First-principles data

Calculations on the intermediate in the aqueous cleavage of the Si-O bond of Si(OH)-O at a bridgehead of the cage Si(OSiH2O)3SiH (a cluster model of SiO2) by HF (3 further explicit waters, etchant at 1 mol/L, associative path; at this point: adduct) with ωB97M-V/SMD//B3LYP-D4 yield a Si–O(leaving group) Wiberg bond index of 0.65, an IAO charge on the central Si atom of 1.91 e, a leaving-oxygen IAO charge of -1.01 e and a Wiberg bond index of the newly formed Si–F bond of 0.50.

With ωB97M-V/SMD//B3LYP-D4, we obtain for the third intermediate in the aqueous cleavage of the Si-O bond of Si(NH2)2(OH)-OSiH3 (a cluster model of silicon oxynitride) by HF2⁻ (3 further explicit waters, etchant at 1 mol/L, associative path; at this point: adduct) a Si–O(leaving group) Wiberg bond index of 0.53, an IAO charge on the central Si atom of 1.82 e, a leaving-oxygen IAO charge of -1.02 e and a Wiberg bond index of the newly formed Si–F bond of 0.49.

With ωB97M-V/SMD//B3LYP-D4, we obtain for the first transition state in the aqueous cleavage of the Si-O bond of Si(NHSiH3)2(OH)-OSiH3 (a cluster model of silicon oxynitride) by F⁻ (3 further explicit waters, etchant at 1 mol/L, associative path; at this point: Si-F forms) a Si–O(leaving group) Wiberg bond index of 0.65, an IAO charge on the central Si atom of 1.82 e, a leaving-oxygen IAO charge of -1.02 e and a Wiberg bond order (WBO) of the forming silicon–fluorine bond of 0.13.

With ωB97M-V/SMD//B3LYP-D4, we obtain for the first transition state in the aqueous cleavage of the Si-O bond of Si((CH2)3NH2)(OH)2-OSiH3 (a cluster model of a low-k film or a silane's monolayer) by water (3 further explicit waters, in pure water, associative path; at this point: Si-O forms) a Si–O(leaving group) Wiberg bond index of 0.63, an IAO charge on the central Si atom of 1.77 e, a leaving-oxygen IAO charge of -1.03 e and a Wiberg bond order (WBO) of the forming silicon–oxygen bond of 0.24.

Calculations on the first intermediate (INT1) of the Si(OH)2F-OSi(OH)3 + HF2⁻ reaction in water (Si–O bond cleavage, cluster model of SiO2) (3 further explicit waters, etchant at 1 mol/L, associative path; at this point: adduct) with ωB97M-V/SMD//B3LYP-D4 yield a Si–O(leaving group) Wiberg bond index of 0.66, an IAO charge on the central Si atom of 1.95 e and a leaving-oxygen IAO charge of -1.03 e.

Calculations on the second transition state in the aqueous cleavage of the Si-O bond of Si(OSiH3)2(SiH3)-OSiH3 (a cluster model of silicon's native oxide) by OH⁻ (3 further explicit waters, etchant at 1 mol/L, associative path; at this point: Si-O breaks) with ωB97M-V/SMD//B3LYP-D4 yield a Si–O(leaving group) Wiberg bond index of 0.20, an IAO charge on the central Si atom of 1.49 e and a leaving-oxygen IAO charge of -1.03 e.

Calculations on the second transition state in the aqueous cleavage of the Si-O bond of Si(NHSiH3)(OSiH3)(OH)-OSiH3 (a cluster model of silicon oxynitride) by H3PO4 (3 further explicit waters, etchant at 1 mol/L, associative path; at this point: 2 H transfers) with ωB97M-V/SMD//B3LYP-D4 yield a Si–O(leaving group) Wiberg bond index of 0.44, an IAO charge on the central Si atom of 1.86 e and a leaving-oxygen IAO charge of -0.88 e.

With ωB97M-V/SMD//B3LYP-D4, we obtain for the first intermediate in the aqueous cleavage of the Si-O bond of Si(OH)F2-OSi(OH)3 (a cluster model of SiO2) by HF2⁻ with NH4⁺ (3 further explicit waters, etchant at 1 mol/L, its parts already together, associative path; at this point: adduct) a Si–O(leaving group) Wiberg bond index of 0.67, an IAO charge on the central Si atom of 1.99 e and a leaving-oxygen IAO charge of -1.03 e.

Calculations on the second intermediate in the aqueous cleavage of the Si-O bond of Si(OSiH3)2(NH2)-OSiH3 (a cluster model of silicon oxynitride) by HF (3 further explicit waters, etchant at 1 mol/L, associative path; at this point: adduct) with ωB97M-V/SMD//B3LYP-D4 yield a Si–O(leaving group) Wiberg bond index of 0.56, an IAO charge on the central Si atom of 1.84 e, a leaving-oxygen IAO charge of -0.99 e and a Wiberg bond index of the newly formed Si–F bond of 0.51.

With ωB97M-V/SMD//B3LYP-D4, we obtain for the first intermediate in the aqueous cleavage of the Si-O bond of Si(OH)F2-OSiH3 (a cluster model of SiO2) by water (3 further explicit waters, in pure water, associative path; at this point: adduct) a Si–O(leaving group) Wiberg bond index of 0.69, an IAO charge on the central Si atom of 1.98 e and a leaving-oxygen IAO charge of -1.03 e.

Calculations on the second transition state in the aqueous cleavage of the Si-O bond of Si(CH3)(OH)2-OSiH3 (a cluster model of a low-k organosilicate) by HF with H3O⁺ (3 further explicit waters, etchant at 1 mol/L, its parts already together, associative path; at this point: H transfer) with ωB97M-V/SMD//B3LYP-D4 yield a Si–O(leaving group) Wiberg bond index of 0.43, an IAO charge on the central Si atom of 1.84 e and a leaving-oxygen IAO charge of -0.92 e.

Calculations on the second transition state in the aqueous cleavage of the Si-O bond of SiF3-OSi(OH)3 (a cluster model of SiO2) by water (helped by F⁻) (3 further explicit waters, etchant at 1 mol/L, associative path; at this point: Si-O breaks and H transfer) with ωB97M-V/SMD//B3LYP-D4 (remark: the vibrations don't confirm a saddle) yield a Si–O(leaving group) Wiberg bond index of 0.20, an IAO charge on the central Si atom of 2.06 e and a leaving-oxygen IAO charge of -0.90 e.

With ωB97M-V/SMD//B3LYP-D4, we obtain for the third intermediate in the aqueous cleavage of the Si-O bond of SiF3-OSiH3 (a cluster model of SiO2) by HF with H3PO4 (3 further explicit waters, etchant at 1 mol/L, its parts already together, associative path; at this point: adduct) a Si–O(leaving group) Wiberg bond index of 0.40, an IAO charge on the central Si atom of 2.00 e and a leaving-oxygen IAO charge of -0.83 e.

Calculations on the second transition state in the aqueous cleavage of the Si-O bond of Si(OH)3-OAl(OH)3⁻ (a cluster model of a silicate of Al) by water (3 further explicit waters, in pure water, associative path; at this point: Si-O breaks) with ωB97M-V/SMD//B3LYP-D4 yield a Si–O(leaving group) Wiberg bond index of 0.23, an IAO charge on the central Si atom of 1.89 e and a leaving-oxygen IAO charge of -0.91 e.

Calculations on the second transition state in the aqueous cleavage of the Si-O bond of Si(OH)3-OCH3 (a cluster model of deposited SiO2) by F⁻ (3 further explicit waters, etchant at 1 mol/L, associative path; at this point: Si-O breaks and 2 H transfers) with ωB97M-V/SMD//B3LYP-D4 yield a Si–O(leaving group) Wiberg bond index of 0.27, an IAO charge on the central Si atom of 1.92 e and a leaving-oxygen IAO charge of -0.63 e.

Calculations on the first intermediate (INT1) of the Si(OH)F2-OSi(OH)3 + HF2⁻ reaction in water (Si–O bond cleavage, cluster model of SiO2) (3 further explicit waters, etchant at 1 mol/L, associative path; at this point: adduct) with ωB97M-V/SMD//B3LYP-D4 yield a Si–O(leaving group) Wiberg bond index of 0.68, an IAO charge on the central Si atom of 2.00 e and a leaving-oxygen IAO charge of -1.03 e.